Calculated properties

MnRu3Ir2 (space group P2/m) by vdW-DF-C09 (remark: doubtful: it includes the strain energy of another functional's geometry) -> alloy formation enthalpy from the P2/m parent compounds MnIr5 and MnRu5 -42.01 meV/atom